Simulation summary

| crystal | case | method | remark | reaction enthalpy at 298 K [eV] |
|---|---|---|---|---|
| reaction Ir(acac)3(g) + 3/2 SiH4(g) → Ir(s) + 3/2 SiH3OC(CH3)(CHC(CH3)(O))(g) + 3 C2H4(g) + 3/2 CO2(g) | acac: acetylacetonate | ωB97M-V with measured sublimation enthalpies | this method missed its lab check | 0.18 |
| reaction 13/2 [AlH(CH3)2]2(g) + [NiCl2]2(g) → Ni2Al3(s) + 6 Al(CH3)3(g) + 4 Al(CH3)2Cl(g) + 13/2 H2(g) | - | ωB97M(2) with measured sublimation enthalpies and rev-vdW-DF2's formation energy of the solid | the same calculation in ωB97M-V missed its lab check | -4.55 |
| reaction of gaseous TiI4 with 4 SiH3CH3(g) to give solid TiSi2, 2 SiI2(g), 4 H2(g) and 4 CH4(g) | - | ωB97M-V with measured sublimation enthalpies and rev-vdW-DF2's formation energy of the solid | this method missed its lab check | 0.66 |
| the reaction 1/2 [Cu(Me-amd)]2(g) + 1/2 CH3CH2OH(g) → Cu(s) + HMe-amd(g) + 1/2 CH3CHO(g) | HMe-amd: N,N'-dimethylacetamidine, Me-amd: N,N'-dimethylacetamidinate | ωB97M-V with measured sublimation enthalpies | this method missed its lab check | -0.28 |
| the reaction Cu(P(CH3)3)(acac)(g) + 3 Al(CH3)3(g) → CuAl2(s) + Al(acac)(CH3)2(g) + P(CH3)3(g) + 7 CH3(g) | acac: acetylacetonate | ωB97M(2) with measured sublimation enthalpies and rev-vdW-DF2's formation energy of the solid | the same calculation in ωB97M-V missed its lab check | 9.82 |
| reaction Ni(Me-amd)2(g) + 4 SiH3Cl(g) → NiSi2(s) + 2 CH3NC(CH3)NCH2(g) + 2 SiCl2(g) + 7 H2(g) | Me-amd: N,N'-dimethylacetamidinate | ωB97M-V with measured sublimation enthalpies and rev-vdW-DF2's formation energy of the solid | this method missed its lab check | 2.77 |
| the reaction MoH2Cp2(g) + 2 SiH4(g) → MoSi2(s) + 10/3 C2H2(g) + 10/3 CH4(g) | - | ωB97M(2) with measured sublimation enthalpies and rev-vdW-DF2's formation energy of the solid | the same calculation in ωB97M-V missed its lab check | 1.04 |
| reaction Ru(C6H6)(tmm)(g) + 4 CH3CH(CH3)OH(g) → Ru(s) + 4 CH3C(CH2)OH(g) + 5 C2H4(g) | tmm: trimethylenemethane | CCSD(T) with measured sublimation enthalpies | - | 4.16 |
| reaction Cu(hfac)2(g) + 3 AlH3(N(CH3)3)(g) → CuAl(s) + 2 AlH2(hfac)(g) + 3 N(CH3)3(g) + 5/2 H2(g) | hfac: hexafluoroacetylacetonate | ωB97M-V with measured sublimation enthalpies and rev-vdW-DF2's formation energy of the solid | this method missed its lab check | -2.99 |
| the reaction WOCl4(g) + CO(g) → W(s) + CO2(g) + 2 Cl2(g) | - | CCSD(T) with measured sublimation enthalpies | - | 4.15 |
| reaction Co(acac)2(g) + 1.269 Al(CH3)3(g) → Co(s) + 1.269 Al(acac)(CH3)2(g) + 0.6538 CHCCHCO(g) + 0.4038 CO2(g) + 1.904 CH4(g) | acac: acetylacetonate | ωB97M-V with measured sublimation enthalpies | this method missed its lab check | -1.47 |
| reaction 7/4 TiI4(g) + 4 Si2Cl6(g) → TiSi(s) + 3/4 TiCl4(g) + 7 SiCl3I(g) | - | ωB97M(2) with measured sublimation enthalpies and rev-vdW-DF2's formation energy of the solid | the same calculation in ωB97M-V missed its lab check | 0.02 |
| reaction Co(acac)3(g) + 2 SiH2I2(g) → CoSi2(s) + 3 CH3CCH(g) + 6 CO(g) + 9/2 H2(g) + 4 HI(g) | acac: acetylacetonate | ωB97M-V with measured sublimation enthalpies and rev-vdW-DF2's formation energy of the solid | this method missed its lab check | 11.97 |
| the reaction Ni(Me-amd)2(g) → Ni(s) + 1/2 C2H4(g) + 4 HCN(g) + 3 CH4(g) | Me-amd: N,N'-dimethylacetamidinate | CCSD(T) with measured sublimation enthalpies | - | 2.11 |
| reaction Ru(acac)3(g) + 3 Al(C2H5)3(g) → RuAl(s) + 2 Al(C2H5)2(acac)(g) + 3/4 CHCCCH(g) + 5 C2H4(g) + 2 CO(g) + 21/4 H2(g) | acac: acetylacetonate | ωB97M-V with measured sublimation enthalpies and rev-vdW-DF2's formation energy of the solid | this method missed its lab check | 2.90 |
| reaction 5 MoCl5(g) + 3/2 Si2Cl6(g) + 17 H2(g) → Mo5Si3(s) + 34 HCl(g) | - | ωB97M-V with measured sublimation enthalpies and rev-vdW-DF2's formation energy of the solid | this method missed its lab check | -2.13 |
| reaction Rh(MeCp)(chd)(g) + 3/2 O3(g) → Rh(s) + cyclo[C(CH2)CHCHCHCH](g) + C6H6(g) + 3/2 O2(g) + 3/2 H2O(g) | chd: 1,3-cyclohexadiene | CCSD(T) with measured sublimation enthalpies | - | -5.05 |
| reaction 5 Ti(CH3)2Cp2(g) + 6 SiH3Cl(g) → Ti5Si3(s) + 10 CpH(g) + 3 SiH2Cl2(g) + 5 C2H4(g) + 6 H2(g) | - | ωB97M(2) with measured sublimation enthalpies and rev-vdW-DF2's formation energy of the solid | the same calculation in ωB97M-V missed its lab check | 7.06 |